## FeLa$_3$Sn (No. 221)
DFT-r2SCAN results
electric field gradient V$_{zz}$ at La: 24.5 ×10²¹ V/m²
EFG asymmetry (La): 0.00
absolute value of eQV_zz/h at the lanthanum nucleus: 122 MHz
frequency of the uppermost La NQR line: 26.2 MHz
electric field gradient V$_{zz}$ at Fe: 0.00 ×10²¹ V/m²
electric field gradient V$_{zz}$ at Sn: 0.00 ×10²¹ V/m²

## Y2ZrCu (P4/mmm)
DFT-r2SCAN results
electric field gradient V$_{zz}$ at Y: -3.09 ×10²¹ V/m²
EFG asymmetry (Y): 0.00
electric field gradient V$_{zz}$ at Zr: 2.69 ×10²¹ V/m²
EFG asymmetry (Zr): 0.00
absolute value of eQV_zz/h at the zirconium nucleus: 11.5 MHz
frequency of the uppermost Zr NQR line: 3.44 MHz

## CNb$_3$S$_3$ (No. 11)
DFT-r2SCAN results
electric field gradient V$_{zz}$ at C: 0.41 ×10²¹ V/m²
EFG asymmetry (C): 0.60

## EuMnOTe$_2$ (No. 12)
DFT-r2SCAN results
electric field gradient V$_{zz}$ at O: 4.63 ×10²¹ V/m²
EFG asymmetry (O): 0.03
absolute value of eQV_zz/h at the oxygen nucleus: 2.87 MHz
frequency of the uppermost O NQR line: 0.859 MHz

## AsBa$_6$I$_3$Po$_2$ (No. 12)
r2SCAN+rVV10 results
electric field gradient V$_{zz}$ at As: 1.86 ×10²¹ V/m²
EFG asymmetry (As): 0.20
absolute value of eQV_zz/h at the arsenic nucleus: 14.0 MHz
frequency of the uppermost As NQR line: 7.03 MHz
electric field gradient V$_{zz}$ at Po: 6.00 ×10²¹ V/m²
EFG asymmetry (Po): 0.04

## AcBi$_2$Cs$_3$Se$_6$ (No. 12)
r2SCAN+rVV10 results
electric field gradient V$_{zz}$ at Bi: -1.97 ×10²¹ V/m²
EFG asymmetry (Bi): 0.13
absolute value of eQV_zz/h at the bismuth nucleus: 20.1 MHz
frequency of the uppermost Bi NQR line: 3.35 MHz
electric field gradient V$_{zz}$ at Ac: 14.4 ×10²¹ V/m²
EFG asymmetry (Ac): 0.06

## CaSbSe2F (P4/nmm)
r2SCAN+rVV10 results
electric field gradient V$_{zz}$ at Ca: 1.73 ×10²¹ V/m²
EFG asymmetry (Ca): 0.00
absolute value of eQV_zz/h at the calcium nucleus: 1.70 MHz
frequency of the uppermost Ca NQR line: 0.365 MHz
electric field gradient V$_{zz}$ at Sb: -13.7 ×10²¹ V/m²
EFG asymmetry (Sb): 0.00

## AgHf$_2$Ta (No. 123)
DFT-r2SCAN results
electric field gradient V$_{zz}$ at Hf: 3.18 ×10²¹ V/m²
EFG asymmetry (Hf): 0.00
absolute value of eQV_zz/h at the hafnium nucleus: 259 MHz
frequency of the uppermost Hf NQR line: 55.6 MHz
electric field gradient V$_{zz}$ at Ta: 12.5 ×10²¹ V/m²
EFG asymmetry (Ta): 0.00

## Br$_7$MoTl$_3$ (No. 8)
r2SCAN+U+rVV10 results
electric field gradient V$_{zz}$ at Mo: 1.69 ×10²¹ V/m²
EFG asymmetry (Mo): 0.06
absolute value of eQV_zz/h at the molybdenum nucleus: 0.899 MHz
frequency of the uppermost Mo NQR line: 0.269 MHz

## Na3ScCr2S6 (C2/m)
DFT-r2SCAN results
electric field gradient V$_{zz}$ at Sc: 0.83 ×10²¹ V/m²
EFG asymmetry (Sc): 0.11
absolute value of eQV_zz/h at the scandium nucleus: 4.41 MHz
frequency of the uppermost Sc NQR line: 0.943 MHz
electric field gradient V$_{zz}$ at Cr: -0.057 ×10²¹ V/m²
EFG asymmetry (Cr): 0.86

## Al$_2$BaRh (No. 63)
DFT-r2SCAN results
electric field gradient V$_{zz}$ at Ba: -14.3 ×10²¹ V/m²
EFG asymmetry (Ba): 0.72
absolute value of eQV_zz/h at the barium nucleus: 81.5 MHz
frequency of the uppermost Ba NQR line: 44.1 MHz
electric field gradient V$_{zz}$ at Rh: 8.98 ×10²¹ V/m²
EFG asymmetry (Rh): 0.06

## BaYS2F (P4/mmm)
r2SCAN+rVV10 results
electric field gradient V$_{zz}$ at S: -1.87 ×10²¹ V/m²
EFG asymmetry (S): 0.48
absolute value of eQV_zz/h at the sulfur nucleus: 3.14 MHz
frequency of the uppermost S NQR line: 1.63 MHz
electric field gradient V$_{zz}$ at F: 2.17 ×10²¹ V/m²
EFG asymmetry (F): 0.00

## Ba$_2$LuO$_6$Re (No. 225)
DFT-r2SCAN results
electric field gradient V$_{zz}$ at Ba: -0.14 ×10²¹ V/m²
EFG asymmetry (Ba): 0.08
absolute value of eQV_zz/h at the barium nucleus: 0.790 MHz
frequency of the uppermost Ba NQR line: 0.395 MHz
electric field gradient V$_{zz}$ at Lu: -0.52 ×10²¹ V/m²
EFG asymmetry (Lu): 0.06

## HSe$_5$Sr$_2$U (No. 36)
r2SCAN+rVV10 results
electric field gradient V$_{zz}$ at H: 1.59 ×10²¹ V/m²
EFG asymmetry (H): 0.04
absolute value of eQV_zz/h at the hydrogen nucleus: 0.110 MHz
frequency of the uppermost H NQR line: 0.083 MHz

## tetragonal yttrium oxyfluoride
DFT-r2SCAN results
electric field gradient V$_{zz}$ at F: -0.49 ×10²¹ V/m²
EFG asymmetry (F): 0.00

## Ba$_2$Bi$_4$Sn (No. 139)
r2SCAN+rVV10 results
electric field gradient V$_{zz}$ at Bi: -72.5 ×10²¹ V/m²
EFG asymmetry (Bi): 0.71
absolute value of eQV_zz/h at the bismuth nucleus: 740 MHz
frequency of the uppermost Bi NQR line: 118 MHz

## S$_2$Sc$_6$Se$_3$Sn (No. 12)
DFT-r2SCAN results
electric field gradient V$_{zz}$ at Sn: -5.08 ×10²¹ V/m²
EFG asymmetry (Sn): 0.86
electric field gradient V$_{zz}$ at S: -0.57 ×10²¹ V/m²
EFG asymmetry (S): 0.63
absolute value of eQV_zz/h at the sulfur nucleus: 0.952 MHz
frequency of the uppermost S NQR line: 0.506 MHz

## AlPtTa$_2$ (No. 99)
DFT-r2SCAN results
electric field gradient V$_{zz}$ at Al: -0.95 ×10²¹ V/m²
EFG asymmetry (Al): 0.00
absolute value of eQV_zz/h at the aluminum nucleus: 3.36 MHz
frequency of the uppermost Al NQR line: 1.01 MHz

## CaAgGe2O6 (C2/c)
DFT-r2SCAN results
electric field gradient V$_{zz}$ at Ge: -7.65 ×10²¹ V/m²
EFG asymmetry (Ge): 0.17
absolute value of eQV_zz/h at the germanium nucleus: 36.2 MHz
frequency of the uppermost Ge NQR line: 6.02 MHz

## AsTeTi (No. 71)
DFT-r2SCAN results
electric field gradient V$_{zz}$ at Ti: -2.16 ×10²¹ V/m²
EFG asymmetry (Ti): 0.16
absolute value of eQV_zz/h at the titanium nucleus: 12.9 MHz
frequency of the uppermost Ti NQR line: 2.76 MHz
electric field gradient V$_{zz}$ at As: 20.5 ×10²¹ V/m²
EFG asymmetry (As): 0.16

## C$_{24}$H$_{19}$NO$_5$S (No. 1)
r2SCAN+rVV10 results
electric field gradient V$_{zz}$ at N: 5.99 ×10²¹ V/m²
EFG asymmetry (N): 0.65
absolute value of eQV_zz/h at the nitrogen nucleus: 2.96 MHz
frequency of the uppermost N NQR line: 2.70 MHz
electric field gradient V$_{zz}$ at S: 15.6 ×10²¹ V/m²
EFG asymmetry (S): 0.40

## GdO$_6$PaRa$_2$ (No. 225)
DFT-r2SCAN results
electric field gradient V$_{zz}$ at Ra: 0.00 ×10²¹ V/m²
electric field gradient V$_{zz}$ at Gd: 0.00 ×10²¹ V/m²
electric field gradient V$_{zz}$ at Pa: 0.00 ×10²¹ V/m²
electric field gradient V$_{zz}$ at O: -2.33 ×10²¹ V/m²
EFG asymmetry (O): 0.00
absolute value of eQV_zz/h at the oxygen nucleus: 1.44 MHz

## LaPt2Ga2 (I4/mmm)
DFT-r2SCAN results
electric field gradient V$_{zz}$ at La: 11.1 ×10²¹ V/m²
EFG asymmetry (La): 0.00
absolute value of eQV_zz/h at the lanthanum nucleus: 55.1 MHz
frequency of the uppermost La NQR line: 11.8 MHz
electric field gradient V$_{zz}$ at Ga: -2.03 ×10²¹ V/m²
EFG asymmetry (Ga): 0.00

## AgOTiZr$_2$ (No. 123)
DFT-r2SCAN results
electric field gradient V$_{zz}$ at Zr: -0.68 ×10²¹ V/m²
EFG asymmetry (Zr): 0.73
absolute value of eQV_zz/h at the zirconium nucleus: 2.89 MHz
frequency of the uppermost Zr NQR line: 0.800 MHz
electric field gradient V$_{zz}$ at Ti: -3.43 ×10²¹ V/m²
EFG asymmetry (Ti): 0.00

## LaW2B6 (Immm)
DFT-r2SCAN results
electric field gradient V$_{zz}$ at La: 11.4 ×10²¹ V/m²
EFG asymmetry (La): 0.20
absolute value of eQV_zz/h at the lanthanum nucleus: 56.7 MHz
frequency of the uppermost La NQR line: 12.1 MHz
electric field gradient V$_{zz}$ at W: 20.5 ×10²¹ V/m²
EFG asymmetry (W): 0.50

## Ba$_8$O$_{24}$Ti$_7$Zr (No. 107)
DFT-r2SCAN results
electric field gradient V$_{zz}$ at Zr: 4.52 ×10²¹ V/m²
EFG asymmetry (Zr): 0.00
absolute value of eQV_zz/h at the zirconium nucleus: 19.2 MHz
frequency of the uppermost Zr NQR line: 5.77 MHz

## B$_4$Ca$_2$Co$_2$Rh$_3$ (No. 69)
DFT-r2SCAN results
electric field gradient V$_{zz}$ at Ca: -2.72 ×10²¹ V/m²
EFG asymmetry (Ca): 0.90
absolute value of eQV_zz/h at the calcium nucleus: 2.68 MHz
frequency of the uppermost Ca NQR line: 0.525 MHz
electric field gradient V$_{zz}$ at Co: 2.06 ×10²¹ V/m²
EFG asymmetry (Co): 0.61

## Ba$_2$O$_6$PdRu (No. 87)
DFT-r2SCAN results
electric field gradient V$_{zz}$ at Ba: -4.94 ×10²¹ V/m²
EFG asymmetry (Ba): 0.01
absolute value of eQV_zz/h at the barium nucleus: 28.2 MHz
frequency of the uppermost Ba NQR line: 14.1 MHz
electric field gradient V$_{zz}$ at Ru: -4.81 ×10²¹ V/m²
EFG asymmetry (Ru): 0.06

## CaMgIn3 (I-4m2)
DFT-r2SCAN results
electric field gradient V$_{zz}$ at Ca: 1.02 ×10²¹ V/m²
EFG asymmetry (Ca): 0.00
absolute value of eQV_zz/h at the calcium nucleus: 1.00 MHz
frequency of the uppermost Ca NQR line: 0.215 MHz
electric field gradient V$_{zz}$ at Mg: -0.92 ×10²¹ V/m²
EFG asymmetry (Mg): 0.00

## lanthanum copper oxytelluride (No. 129)
DFT-r2SCAN results
electric field gradient V$_{zz}$ at Te: 3.24 ×10²¹ V/m²
EFG asymmetry (Te): 0.00

## BaLaZn$_2$ (No. 123)
DFT-r2SCAN results
electric field gradient V$_{zz}$ at Ba: -4.75 ×10²¹ V/m²
EFG asymmetry (Ba): 0.00
absolute value of eQV_zz/h at the barium nucleus: 27.1 MHz
frequency of the uppermost Ba NQR line: 13.6 MHz
electric field gradient V$_{zz}$ at La: 7.70 ×10²¹ V/m²
EFG asymmetry (La): 0.00

## HfMoNb (No. 107)
DFT-r2SCAN results
electric field gradient V$_{zz}$ at Hf: -8.92 ×10²¹ V/m²
EFG asymmetry (Hf): 0.00
absolute value of eQV_zz/h at the hafnium nucleus: 727 MHz
frequency of the uppermost Hf NQR line: 156 MHz
electric field gradient V$_{zz}$ at Nb: 3.38 ×10²¹ V/m²
EFG asymmetry (Nb): 0.00